{"compound": "0.25 ML O(fcc)/Ir(111)-(2×2)", "system": "surface Ir atom (bonded to 9 Ir, and to O of the adsorbate; 1.2 Å below the adsorbate-free surface's top heavy atom) beside intact adsorbed EtOH, θ = 0.98 nm⁻²", "method": "r2SCAN on r2SCAN+rVV10 geometries", "Bader charge of Ir (ground state) [e]": 0.13, "Bader charge of Ir (with the core hole, counting its charge) [e]": -0.04}